Q: What does r2SCAN+rVV10 give for Ru(0001) with W on 1/4 of the lattice sites of the first layer (remark: the added element's arrangement is assumed)?
A: The Ed − EF (outermost-layer Ru atoms) is -1.48 eV and the Ed − EF (outermost-layer W atoms) is -0.19 eV.